Calculated properties

PET-OMAD-S (machine-learned potential) run on orthorhombic BaSrMgAs2(100) surface (space group Cmc2_1, #36), 9.0 Å film finished: surface formation energy = 0.79 J m⁻²